Computed values

Crystal	System	Method	Remark	Nuclear quadrupole coupling constant C_Q of ⁷¹Ga [MHz]
low-density amorphous InGaZnO₄ (4.75 g/cm³)	Ga atom (bonded to 4 O; 2.72 Å from the defect) at an O vacancy holding one H (charge -1; as H on metal; the missing O was bonded to 2 In and 1 Zn; nearest metals In at 2.1 Å, In at 2.1 Å, Zn at 2.2 Å, Zn at 2.7 Å and Zn at 3.6 Å)	LAK on r²SCAN geometries	such values missed their lab check; a learned potential made the glass; metals trap two of the electrons, and in HSE06 such forms are almost never as stable as charge +1	15.0